ordered BaGa0.5Al0.5 (R3m), +4.5% biaxial strain in the (0001) plane by GGA-PBEsol (remark: without LO-TO splitting) => highest Γ-point phonon frequency 257 1/cm
Cu2B2S3Se (C2), +1% biaxial strain in the (001) plane by r²SCAN => wavenumber of the lowest-lying optical phonon at the Brillouin zone centre (negative if imaginary) 91.64 1/cm, average high-frequency dielectric constant 8.055, long-wavelength refractive index n∞ averaged over polarisation directions 2.838
HfSeTe (P3m1), +3% biaxial strain in the (0001) plane by optB88-vdW (remark: without LO-TO splitting) => highest Γ-point phonon frequency 176 1/cm
Ti4NiZn (P4/mmm) by PET-OMat-S (machine-learned potential) (remark: without LO-TO splitting) => highest Γ-point phonon frequency 280 1/cm
Ca2ZnNi2 (Immm) by LDA => ΔEf -0.23 eV per atom
CuBC4N4 (P-43m), -1.5% uniaxial strain along [001] by evGW0+BSE => Eb^exc of the direct-exciton ground state 1.570 eV, excitation energy of the lowest-lying bright excitonic state 4.386 eV, real part of the complex refractive index at 589 nm with excitonic effects 1.812
Na2RbRhCl6 (R3) by r²SCAN (remark: doubtful) => directionally averaged hole effective mass (harmonic mean) 4.378 mₑ
Y3ScO (Pm-3m) by WC => B0 73 GPa